AlIn5PSb5 (space group P1, No. 1), gallium-for-indium substitution (site 2 of 5), 1 of 20 replaced
functional: HSE06
substitution energy: 0.16 eV

PdSi3P2 (space group P1, No. 1), indium-for-silicon substitution (site 6 of 6), 1 of 18 replaced
functional: TM
substitution energy: 1.16 eV

α-cristobalite BeF2, oxygen-for-fluorine substitution, 1 of 16 replaced
functional: r²SCAN+D3(BJ)-ATM
substitution energy: 3.83 eV

K3SeO4F (space group I4/mcm), Br substituting for F, 1 in 4
functional: PBEsol+D3
remark: doubtful: the cell isn't fully relaxed
substitution energy: 2.26 eV

Cu3Ag5 (space group P4mm, No. 99), zinc-for-copper substitution (site 1 of 3), 1 of 12 replaced
functional: r²SCAN+rVV10
remark: doubtful: it includes the strain energy of another functional's geometry
substitution energy: -0.39 eV

CaAl4 (space group I4/mmm), Sc substituting for Ca, 1 in 9
functional: PET-OMat-S (machine-learned potential)
substitution energy: 0.69 eV

ScRbTe2 (space group R3m, No. 160), sulfur-for-tellurium substitution (site 2 of 2), 1 of 14 replaced
functional: HSE06
remark: doubtful: it includes the strain energy of another functional's geometry
substitution energy: -0.60 eV

Al2Te2ClI (space group Cm), Si substituting for Al (next to 1 Cl), 1 in 12
functional: HSE06+D3(BJ)
remark: doubtful: it includes the strain energy of another functional's geometry
substitution energy: 2.47 eV

TlAuS2 (space group P4/mbm, No. 127), silver-for-gold substitution, 1 of 8 replaced
functional: PBEsol
substitution energy: 0.52 eV

Ag3SiTe4 (space group I-42m, No. 121), iodine-for-tellurium substitution, 1 of 16 replaced
functional: r2SCAN
substitution energy: -0.44 eV

Ga2SeS, antimony-for-selenium substitution in a sheet, 1 of 8 replaced
functional: PBEsol
substitution energy: 2.37 eV

rock-salt InP, yttrium-for-indium substitution, 1 of 16 replaced
functional: HSE06
remark: doubtful
substitution energy: -3.09 eV

Hg2SeTe (space group R3m, No. 160), cadmium-for-mercury substitution (next to 4 Te), 1 of 16 replaced
functional: PET-MAD-S 1.6 (machine-learned potential)
substitution energy: -0.75 eV

WSnS4 (space group P-3m1), P substituting for S (site 3 of 4), 1 in 24
functional: PBEsol
remark: doubtful: it includes the strain energy of another functional's geometry
substitution energy: 1.51 eV

KGeTaS5 (space group P-1, No. 2), hafnium-for-tantalum substitution, 1 of 6 replaced
functional: OFR2
remark: doubtful: it includes the strain energy of another functional's geometry
substitution energy: -0.60 eV

ADP (H6PNO4) (space group I-42d, No. 122), antimony-for-phosphorus substitution, 1 of 4 replaced
functional: SevenNet-l3i5 (machine-learned potential)
remark: doubtful: it relaxed to a cell whose proportions differ from the given one's by over 8%
substitution energy: 4.63 eV